| Formula | Space group | System | Functional | Result | lab value |
|---|---|---|---|---|---|
| CdAlNO | Pmc21, orthorhombic | - | r²SCAN | volumetric mass density 5.517 g/cm^3; mean NN distance 1.921 angstrom; lattice constant a 3.216 angstrom; lattice constant b 6.008 angstrom; lattice parameter c 5.277 angstrom; mean distance d_avg of the 4 nearest atoms from the Cd site 2.260 angstrom | - |
| rock-salt PbSe | Fm-3m | -1.2% biaxial strain in the (110) plane | PBEsol | volumetric mass density 8.490 g/cm^3; mean NN distance 3.015 angstrom; shortest Se–neighbor distance in the first coordination shell 3.015 angstrom; largest Se–ligand distance in the first coordination shell 3.047 angstrom; strain perpendicular to the (110) plane 0.904 % | unstrained PbSe (Fm-3m): density = 8.1 g/cm³ (300 K) |